DFT results

Crystal  Space group  System  Method  Result  measured
HfZrSe4  P-4m2  -  LDA  crystal density 7.184 g cm⁻³; mean distance to the closest neighbouring atom 2.641 Å; unit cell dimension a 4.539 Å; c-axis length 6.570 Å; mean first-shell distance ⟨R⟩ for the Se site 3.011 Å  -
PtPdNi<sub>2</sub>Ge<sub>4</sub>  Pm, monoclinic  -  PBEsol  crystal density 10.04 g cm⁻³; mean distance to the closest neighbouring atom 2.412 Å; unit cell dimension a 5.538 Å; unit-cell parameter b 3.555 Å; c-axis length 5.958 Å; cell angle beta (conventional cell) 90.03 deg  -
VZrTiN<sub>3</sub>  P3m1, trigonal  -  PBEsol  crystal density 6.521 g cm⁻³; mean distance to the closest neighbouring atom 2.121 Å; unit cell dimension a 3.043 Å; c-axis length 7.369 Å; avg. NN distance at the V site (6 neighbors) 2.093 Å  -
Ti<sub>2</sub>Au<sub>3</sub>In<sub>3</sub>  Amm2, orthorhombic  -  PBEsol  crystal density 11.73 g cm⁻³; mean distance to the closest neighbouring atom 2.841 Å; unit cell dimension a 4.720 Å; unit-cell parameter b 6.108 Å; c-axis length 10.12 Å; avg. NN distance at the Ti site (12 neighbors) 2.947 Å  -
Ba<sub>3</sub>SnHf<sub>2</sub>O<sub>9</sub>  P4/mmm, tetragonal  -  PBEsol  crystal density 8.014 g cm⁻³; mean distance to the closest neighbouring atom 2.238 Å; unit cell dimension a 4.153 Å; c-axis length 12.39 Å; avg. NN distance at the Sn site (6 neighbors) 2.067 Å  -
wurtzite zinc monosulfide  -  wurtzite input cell  PBE  crystal density 4.016 g cm⁻³; mean distance to the closest neighbouring atom 2.355 Å; unit cell dimension a 3.843 Å; c-axis length 6.302 Å; minimum pair distance r<sub>min</sub> around Zn sites 2.355 Å  density = 4.09 g/cm³ (wurtzite 2H, X-ray density), a = 3.82, c = 6.26 Å (wurtzite 2H, synthetic)
ZnPbSeTe  P3m1, trigonal  -  PBE  crystal density 5.902 g cm⁻³; mean distance to the closest neighbouring atom 2.716 Å; unit cell dimension a 4.189 Å; c-axis length 8.869 Å; avg. NN distance at the Pb site (4 neighbors) 3.156 Å  -
RhCo  R-3m, rhombohedral  -  r²SCAN  crystal density 10.69 g cm⁻³; mean distance to the closest neighbouring atom 2.588 Å; unit cell dimension a 2.632 Å; c-axis length 12.57 Å; avg. NN distance at the Rh site (12 neighbors) 2.610 Å  -